Ca<sub>4</sub>Ga<sub>2</sub>N (space group I4<sub>1</sub>/amd) was studied in r²SCAN, where its C33 equals 76.81 GPa, its C44 equals 33.93 GPa, its ν<sub>VRH</sub> equals 0.216, its longitudinal acoustic velocity (polycrystalline average) equals 5.444 km s⁻¹, its isotropic aggregate V<sub>S</sub> equals 3.275 km s⁻¹ and its Debye temperature derived from elastic moduli equals 379.5 K.